First-principles data

cubic In1 S4 Sc2 in Fd-3m, #227, (310)-oriented surface by DFT-r2SCAN -> surface energy γ 0.47 J/m^2
monoclinic aluminum titanate (Al2TiO5) in C2/c, #15, (10-1)-oriented surface by DFT-r2SCAN -> surface energy γ 1.08 J/m^2
B2SO6 in R32, (01-11) surface by r2SCAN+rVV10 (remark: perhaps lowered by a distortion) -> surface energy γ 0.12 J/m^2
orthorhombic Cu1 Ga3 Nd2 in Imm2, #44, (112)-oriented surface by DFT-PBEsol -> surface energy γ 1.10 J/m^2